Calculated properties

We ran r2SCAN hyperfine tensor on the singly negative NV centre with back-site carbon in zinc-blende SiC subjected to a lattice strain of (−1.1, −2, −2) percent and found that its ¹³C anisotropic hyperfine parameter b (C1 site) is 31.7 MHz.